First-principles data

With LDA, we obtain for SrRuCoAs2 (I-4m2, no. 119) a density of states within about 0.2 eV of the Fermi level of 0.431 states/eV per atom.
Calculations on IrAgCu2Al4 (Cmm2, no. 35) with mBEEF yield a density of states within about 0.2 eV of the Fermi level of 0.272 states/eV per atom.
With WC, we obtain for Sn3Ge2Si3 (P3m1) a density of states within about 0.2 eV of the Fermi level of 0.179 states/eV per atom.
With TPSS, we obtain for VWIr2 (Cmmm, no. 65) a density of states within about 0.2 eV of the Fermi level of 0.782 states/eV per atom and a mean Fermi velocity of 4.841 10⁵ m/s.
With PBEsol, we obtain for TaTi2AlB (P4/mmm, no. 123) a density of states within about 0.2 eV of the Fermi level of 0.580 states/eV per atom, a shear modulus (Hill average) of 96.68 GPa, a Young's modulus (Hill average) of 240.6 GPa, an elastic constant C11 of 328.5 GPa, an elastic constant C12 of 51.78 GPa and an elastic constant C13 of 68.57 GPa.
With r²SCAN, we obtain for AlPbP (P3m1) a density of states within about 0.2 eV of the Fermi level of 0.423 states/eV per atom.
Calculations on LaBr2 (R3m) (+2.4% biaxial strain in the (0001) plane) with vdW-DF3-opt1 (remark: doubtful: the average over energy may be far from the value at the Fermi level itself, and can even change the other way) yield a density of states within about 0.2 eV of the Fermi level of 1.512 states/eV per atom.
With r²SCAN, we obtain for NiSn4 (I4/mmm, no. 139) (+2.4% isotropic strain within the (001) plane) a density of states within about 0.2 eV of the Fermi level of 0.497 states/eV per atom, an energy relative to the unstrained cell of 12.14 meV/atom and a mean in-plane stress, positive in tension of 3.247 GPa.
Calculations on NiSnO2 (P6_3/mmc, no. 194) with HISS (remark: not the ground state) yield a density of states within about 0.2 eV of the Fermi level of 0.014 states/eV per atom and a largest spin moment on one atom of 1.759 μB.
Calculations on Cd2Ag3 (Immm, no. 71) ([001] axis strained uniaxially by -1.5%) with r²SCAN+D3(BJ) yield a density of states within about 0.2 eV of the Fermi level of 0.263 states/eV per atom.
With r²SCAN+SOC, we obtain for Mg3Pd4Al2 (P-3m1, no. 164) a density of states within about 0.2 eV of the Fermi level of 0.351 states/eV per atom.
With LDA, we obtain for HfPdIn2 (P4/mmm) a density of states within about 0.2 eV of the Fermi level of 0.402 states/eV per atom and a mean Fermi velocity of 6.052 10⁵ m/s.
Calculations on Cu2SnSb (R3m, no. 160) (in the unit cell of Au2SnSb) with vdW-DF-cx (remark: doubtful: a control may not isolate what it is meant to, or may not be quite as described) yield a density of states within about 0.2 eV of the Fermi level of 0.467 states/eV per atom and a mean Fermi velocity of 6.605 10⁵ m/s.
With LDA, we obtain for Zr2Rh3Si (R-3m, no. 166) a density of states within about 0.2 eV of the Fermi level of 0.687 states/eV per atom.
Calculations on Y2Fe2CSi2 (C2/m, no. 12) (under an applied pressure of 1.5 GPa) with HSE06 yield a density of states within about 0.2 eV of the Fermi level of 0.270 states/eV per atom.
With LDA, we obtain for TiTa2C3 (Immm, no. 71) (in the unit cell of HfTa2C3) a density of states within about 0.2 eV of the Fermi level of 0.322 states/eV per atom.
Calculations on γ-TiCu (P4/nmm) (+2.4% biaxial strain in the (100) plane, other dimensions held) with optB88-vdW yield a density of states within about 0.2 eV of the Fermi level of 0.652 states/eV per atom, a mean Fermi velocity of 3.721 10⁵ m/s, an energy relative to the unstrained cell of 13.70 meV/atom and a mean in-plane stress, positive in tension of 6.216 GPa.
With HSE06, we obtain for RuNi2Si3 (P4/mmm) a density of states within about 0.2 eV of the Fermi level of 0.187 states/eV per atom.
Calculations on VFe2 (I4/mmm) with BLYP (remark: doubtful) yield a density of states within about 0.2 eV of the Fermi level of 0.692 states/eV per atom, a mean Fermi velocity of 3.588 10⁵ m/s, a spin polarisation near the Fermi level of -0.92 % and a largest spin moment on one atom of 2.086 μB.
With LDA, we obtain for BaAu2Sn (R-3m, no. 166) a density of states within about 0.2 eV of the Fermi level of 0.470 states/eV per atom and a mean Fermi velocity of 6.849 10⁵ m/s.
Calculations on Y2RuSi (P4/mmm) with PBEsol yield a density of states within about 0.2 eV of the Fermi level of 0.444 states/eV per atom, a mean Fermi velocity of 5.460 10⁵ m/s, a shear modulus (Hill average) of 40.93 GPa, a Young's modulus (Hill average) of 108.1 GPa, an elastic constant C11 of 157.1 GPa and an elastic constant C12 of 84.72 GPa.
Calculations on TiNbAl (P6_3/mmc, no. 194) with rev-vdW-DF2 yield a density of states within about 0.2 eV of the Fermi level of 0.477 states/eV per atom, a shear modulus (Hill average) of 75.41 GPa, a Young's modulus (Hill average) of 191.9 GPa, an elastic constant C11 of 252.0 GPa, an elastic constant C12 of 104.4 GPa and an elastic constant C13 of 61.50 GPa.
With r²SCAN, we obtain for BaSrAg4Ge2Si2 (Amm2, no. 38) (+3% isotropic strain within the (001) plane) a density of states within about 0.2 eV of the Fermi level of 0.343 states/eV per atom and a mean in-plane stress, positive in tension of 2.900 GPa.
With PBEsol, we obtain for TiIr2Cu (I4/mmm, no. 139) a density of states within about 0.2 eV of the Fermi level of 0.844 states/eV per atom, a mean Fermi velocity of 3.799 10⁵ m/s, a shear modulus (Hill average) of 104.3 GPa, a Young's modulus (Hill average) of 276.1 GPa, an elastic constant C11 of 373.8 GPa and an elastic constant C12 of 190.4 GPa.
Calculations on BaZnGa2Si (I-4m2) with r²SCAN yield a density of states within about 0.2 eV of the Fermi level of 0.272 states/eV per atom, a Drude plasma energy (mean over directions) of 3.873 eV, a Drude plasma energy (in the basal plane) of 4.395 eV, a Drude plasma energy (along c) of 2.523 eV, a resistivity times mean free path, ρλ (mean over directions) of 22.35 10⁻¹⁶ Ω m² and a resistivity times mean free path, ρλ (in the basal plane) of 17.73 10⁻¹⁶ Ω m².
Calculations on TaRh (P4/mmm, no. 123) (in the unit cell of VRh) with r²SCAN+rVV10 yield a density of states within about 0.2 eV of the Fermi level of 0.584 states/eV per atom and a mean Fermi velocity of 7.768 10⁵ m/s.
With r²SCAN+SOC, we obtain for Mo4Rh (R-3m) a density of states within about 0.2 eV of the Fermi level of 1.006 states/eV per atom.
Calculations on Pb7Sn3 (C2/m, no. 12) with LDA yield a density of states within about 0.2 eV of the Fermi level of 0.487 states/eV per atom.
With HSE03+SOC, we obtain for HfIr2Ga (I4/mmm) a density of states within about 0.2 eV of the Fermi level of 0.193 states/eV per atom and a mean Fermi velocity of 9.699 10⁵ m/s.
With r²SCAN, we obtain for ZrV4W (F-43m, no. 216) (under an applied pressure of 9 GPa) a density of states within about 0.2 eV of the Fermi level of 1.347 states/eV per atom.
Calculations on CdY3C (Pm-3m, no. 221) (in the unit cell of MgY3C) with r²SCAN+SOC (remark: doubtful: the average over energy may be far from the value at the Fermi level itself, and can even change the other way) yield a density of states within about 0.2 eV of the Fermi level of 1.307 states/eV per atom.
With GAM, we obtain for Pt3Cd (Pm-3m, no. 221) (+1.6% (001) biaxial strain, out-of-plane dimension fixed) a density of states within about 0.2 eV of the Fermi level of 1.082 states/eV per atom, a mean Fermi velocity of 3.586 10⁵ m/s, an energy relative to the unstrained cell of 7.843 meV/atom and a mean in-plane stress, positive in tension of 4.749 GPa.